{"formula": "manganese thorium selenide MnThSe3", "sg": "Cmcm", "xc": "r2SCAN", "largest magnetic moment from the spin density integrated over an atomic sphere [μ_B]": 4.31, "total energy of the lowest non-AM ordering minus that of the lowest AM ordering [meV per magnetic atom]": -3.1}
{"formula": "Ti4In3 intermetallic", "sg": "P6/mmm", "xc": "r2SCAN", "largest magnetic moment from the spin density integrated over an atomic sphere [μ_B]": 0.50}
{"formula": "lithium thallium protactinium selenide LiTlPaSe3", "sg": "P21/m", "xc": "r²SCAN+rVV10", "largest magnetic moment from the spin density integrated over an atomic sphere [μ_B]": 0.95}
{"formula": "FeRh3Zn2", "sg": "P4/mmm", "xc": "r2SCAN", "largest magnetic moment from the spin density integrated over an atomic sphere [μ_B]": 3.45}
{"formula": "CaCo2GeAs", "sg": "I4mm", "xc": "r2SCAN", "largest magnetic moment from the spin density integrated over an atomic sphere [μ_B]": 0.87, "total energy of the lowest non-AM ordering minus that of the lowest AM ordering [meV per magnetic atom]": -63}
{"formula": "O1-CoO2", "sg": "P-3m1", "xc": "r²SCAN+U+rVV10", "largest magnetic moment from the spin density integrated over an atomic sphere [μ_B]": 1.04}
{"formula": "SrMoAsO6", "sg": "P312", "xc": "r²SCAN+U", "largest magnetic moment from the spin density integrated over an atomic sphere [μ_B]": 0.55}
{"formula": "MgHfCoNi", "sg": "F-43m", "xc": "r2SCAN", "largest magnetic moment from the spin density integrated over an atomic sphere [μ_B]": 1.39}
{"formula": "α-PbNi(SeO3)2", "xc": "r²SCAN+U", "largest magnetic moment from the spin density integrated over an atomic sphere [μ_B]": 1.71, "average spin splitting in the highest 1 eV of occupied states [eV]": 0.011, "average spin splitting within 1 eV above the conduction band minimum [eV]": 0.012, "total energy of the lowest non-AM ordering minus that of the lowest AM ordering [meV per magnetic atom]": 0.6}
{"formula": "manganese ruthenium phosphide MnRuP", "sg": "P21/c", "xc": "r2SCAN", "largest magnetic moment from the spin density integrated over an atomic sphere [μ_B]": 2.81}
{"formula": "K2FeP2O7", "sg": "P-421m", "xc": "r²SCAN+U", "largest magnetic moment from the spin density integrated over an atomic sphere [μ_B]": 3.38, "average spin splitting in the highest 1 eV of occupied states [eV]": 0.000, "average spin splitting within 1 eV above the conduction band minimum [eV]": 0.00, "total energy of the lowest non-AM ordering minus that of the lowest AM ordering [meV per magnetic atom]": 0.0}
{"formula": "Ca2MnB10", "sg": "Pbam", "xc": "r2SCAN", "largest magnetic moment from the spin density integrated over an atomic sphere [μ_B]": 2.66, "average spin splitting in the highest 1 eV of occupied states [eV]": 0.057, "average spin splitting within 1 eV above the conduction band minimum [eV]": 0.049, "total energy of the lowest non-AM ordering minus that of the lowest AM ordering [meV per magnetic atom]": 3.3}
{"formula": "francium neptunium oxide Fr2Np2O7", "sg": "C2/m", "xc": "r²SCAN+U", "largest magnetic moment from the spin density integrated over an atomic sphere [μ_B]": 0.86}
{"formula": "Cd4MnTe4Se", "sg": "I-4", "xc": "r²SCAN+rVV10", "largest magnetic moment from the spin density integrated over an atomic sphere [μ_B]": 4.37}
{"formula": "potassium manganese bromide K2MnBr4", "sg": "P21/m", "xc": "r²SCAN+U+rVV10", "largest magnetic moment from the spin density integrated over an atomic sphere [μ_B]": 4.39}
{"formula": "CaY8 intermetallic", "sg": "I4/mmm", "xc": "r2SCAN", "largest magnetic moment from the spin density integrated over an atomic sphere [μ_B]": 0.55}